DFT results

cubic HfV2O7 in No. 205, substitutional Al on the Hf site, at the allowed chemical potentials that minimize its formation energy by r2SCAN with HSE06 band edges (remark: further charges may be stable) -> formation energy at the VBM for charge state 0 2.29 eV, formation energy at the VBM for charge state -1 3.43 eV
LuBiO3 in No. 62, substitutional Pb on the Bi site, at the allowed chemical potentials that minimize its formation energy by r2SCAN with HSE06 band edges -> formation energy at the VBM for charge state +1 -0.07 eV
BaAgScS3 in No. 62, substitutional Mn on the Sc site, at the allowed chemical potentials that minimize its formation energy by r2SCAN with HSE06 band edges -> formation energy at the VBM for charge state +1 0.64 eV, formation energy at the VBM for charge state 0 0.63 eV, formation energy at the VBM for charge state -1 1.15 eV
wolframite-type GaTaO4, Ga interstitial, at the allowed chemical potentials that minimize its formation energy by r2SCAN with HSE06 band edges (remark: further charges may be stable) -> formation energy at the VBM for charge state +1 0.73 eV
tetragonal BaTiO3 in P4mm, Eu on Ba's site, in the growth that favours it most by r2SCAN with HSE06 band edges (remark: By its imaginary polar vibration the perfect crystal would distort at 0 K, and these numbers are for the undistorted form) -> formation energy at the VBM for charge state +1 -1.93 eV, formation energy at the VBM for charge state 0 0.19 eV, formation energy at the VBM for charge state -1 3.47 eV
BaHf(PO4)2 in C2/m, interstitial Ba, in the growth that favours it most by r2SCAN with HSE06 band edges (remark: further charges may be stable) -> formation energy at the VBM for charge state +1 -0.64 eV
BaGe4O9 in No. 150, substitutional Al on the Ge site, Wyck. 1a, frac. coords. 0 0 0, most defect-favoring growth limit by r2SCAN with HSE06 band edges -> formation energy at the VBM for charge state 0 1.58 eV, formation energy at the VBM for charge state -1 3.28 eV
KNaLaNbO5 in No. 129, substitutional F on the O site, 8j site at (0.02, 0.02, 0.68), most favorable growth conditions for the defect by r2SCAN with HSE06 band edges (remark: further charges may be stable) -> formation energy at the VBM for charge state 0 0.81 eV
NaVO2F2 in No. 4, substitutional Mo on the vanadium site, at the allowed chemical potentials that minimize its formation energy by r2SCAN with HSE06 band edges (remark: further charges may be stable; Its formation energy is below zero at every Fermi level, so either the crystal takes up this defect in bulk, or a competing phase that would limit it isn't listed) -> formation energy at the VBM for charge state +1 -2.95 eV, formation energy at the VBM for charge state 0 -0.20 eV
cubic double perovskite Ba2YTaO6, substitutional La on the Ba site, at the allowed chemical potentials that minimize its formation energy by r2SCAN with HSE06 band edges (remark: further charges may be stable; The perfect crystal gains by a distortion that a defect or a carrier set off in another calculation, so it is probably unstable at 0 K, and these numbers are for the undistorted form) -> formation energy at the VBM for charge state +1 -3.42 eV
Li4SeO5 in C2/c, interstitial O, in the growth that favours it most by r2SCAN with HSE06 band edges (remark: further charges may be stable) -> formation energy at the VBM for charge state +2 0.85 eV, formation energy at the VBM for charge state +1 1.22 eV
Sr2Bi2O5 in No. 11, substitutional Sn on the Bi site, Wyckoff 2e, fractional coordinates (0.62, 0.25, 0.04), defect formation energy minimized over allowed chemical potentials by r2SCAN with HSE06 band edges -> formation energy at the VBM for charge state +1 -0.34 eV
bixbyite In2O3 in Ia-3, B on O's site, in the growth that favours it most by r2SCAN with HSE06 band edges (remark: further charges may be stable) -> formation energy at the VBM for charge state +2 -2.58 eV, formation energy at the VBM for charge state +1 -0.08 eV, formation energy at the VBM for charge state 0 2.49 eV
BaMgO2 in P4/nmm, Mn on Mg's site, in the growth that favours it most by r2SCAN with HSE06 band edges -> formation energy at the VBM for charge state 0 0.24 eV
rutile TiO2, C interstitial, at the allowed chemical potentials that minimize its formation energy by r2SCAN with HSE06 band edges -> formation energy at the VBM for charge state +4 -7.68 eV, formation energy at the VBM for charge state +3 -4.57 eV
cubic BaZrO3, substitutional vanadium on the Zr site, at the allowed chemical potentials that minimize its formation energy by r2SCAN with HSE06 band edges -> formation energy at the VBM for charge state +1 -1.79 eV, formation energy at the VBM for charge state 0 0.77 eV, formation energy at the VBM for charge state -1 3.84 eV, formation energy at the VBM for charge state -2 7.75 eV
HgCd3Te4 in No. 215, substitutional Gd on the Hg site, at the allowed chemical potentials that minimize its formation energy by r2SCAN+rVV10 with HSE06 band edges (remark: further charges may be stable) -> formation energy at the VBM for charge state +1 0.63 eV, formation energy at the VBM for charge state 0 1.74 eV
L-Mg2NF, substitutional O on the F site, at the allowed chemical potentials that minimize its formation energy by r2SCAN with HSE06 band edges (remark: further charges may be stable) -> formation energy at the VBM for charge state 0 1.83 eV, formation energy at the VBM for charge state -1 2.86 eV
β-HfMo2O8 in No. 15, Mo-on-Hf antisite defect, at the allowed chemical potentials that minimize its formation energy by r2SCAN with HSE06 band edges (remark: further charges may be stable) -> formation energy at the VBM for charge state +2 -3.60 eV, formation energy at the VBM for charge state +1 -1.17 eV, formation energy at the VBM for charge state 0 1.87 eV
LiBa2ReN4 in No. 11, substitutional Mo on the Re site, at the allowed chemical potentials that minimize its formation energy by r2SCAN with HSE06 band edges -> formation energy at the VBM for charge state 0 1.44 eV, formation energy at the VBM for charge state -1 2.40 eV
La2MgGeO6 in No. 148, substitutional Ca on the La site, at the allowed chemical potentials that minimize its formation energy by r2SCAN with HSE06 band edges -> formation energy at the VBM for charge state 0 1.74 eV
chalcopyrite AgGaSe2 in No. 122, Ga interstitial, at the allowed chemical potentials that minimize its formation energy by r2SCAN with HSE06 band edges (remark: further charges may be stable) -> formation energy at the VBM for charge state +3 0.44 eV, formation energy at the VBM for charge state +1 1.24 eV
SnGeO4 in No. 65, substitutional Sb on the Ge site, at the allowed chemical potentials that minimize its formation energy by r2SCAN with HSE06 band edges (remark: further charges may be stable) -> formation energy at the VBM for charge state 0 0.23 eV
wolframite-type InVO4, substitutional Cl on the O site, Wyckoff site 4g, x = 0.25, y = 0.12, z = 0.61, growth conditions minimizing the defect's E_form by r2SCAN with HSE06 band edges (remark: further charges may be stable) -> formation energy at the VBM for charge state +1 -0.70 eV
Hf3O3N2 in No. 63, substitutional C on the O site, Wyckoff position 4c at (0, 0.75, 0.25), growth conditions giving the defect its lowest formation energy by r2SCAN with HSE06 band edges (remark: further charges may be stable) -> formation energy at the VBM for charge state +4 -2.66 eV, formation energy at the VBM for charge state +3 -0.73 eV, formation energy at the VBM for charge state +2 0.43 eV, formation energy at the VBM for charge state +1 2.20 eV, formation energy at the VBM for charge state 0 4.43 eV, formation energy at the VBM for charge state -1 5.72 eV
kotoite (Mg3(BO3)2), substitutional C on the O site, Wyckoff site 4g, x = 0.25, y = 0.68, z = 0, growth conditions minimizing the defect's E_form by r2SCAN with HSE06 band edges (remark: further charges may be stable) -> formation energy at the VBM for charge state +2 0.04 eV
Na5Hf2F13 in No. 12, substitutional Ta on the Hf site, at the allowed chemical potentials that minimize its formation energy by r2SCAN with HSE06 band edges -> formation energy at the VBM for charge state +1 -5.66 eV, formation energy at the VBM for charge state 0 0.79 eV, formation energy at the VBM for charge state -1 8.80 eV
Ba2CaPd3O6 in No. 69, H interstitial, at the allowed chemical potentials that minimize its formation energy by r2SCAN with HSE06 band edges (remark: further charges may be stable) -> formation energy at the VBM for charge state +1 -0.30 eV
β-Y2Si2O7 in C2/m, Ni on Y's site, in the growth that favours it most by r2SCAN with HSE06 band edges -> formation energy at the VBM for charge state +1 1.42 eV
Hf2ON2 in No. 139, substitutional Si on the N site, at the allowed chemical potentials that minimize its formation energy by r2SCAN with HSE06 band edges -> formation energy at the VBM for charge state +2 2.03 eV, formation energy at the VBM for charge state +1 4.36 eV
BaLa2Sc2O7 in No. 136, La-on-Ba antisite defect, at the allowed chemical potentials that minimize its formation energy by r2SCAN with HSE06 band edges (remark: further charges may be stable) -> formation energy at the VBM for charge state +1 -3.63 eV
SrTiO3 in R-3c, Cl on O's site, in the growth that favours it most by r2SCAN with HSE06 band edges (remark: further charges may be stable; By its imaginary polar vibration the perfect crystal would distort at 0 K, and these numbers are for the undistorted form) -> formation energy at the VBM for charge state +1 -0.87 eV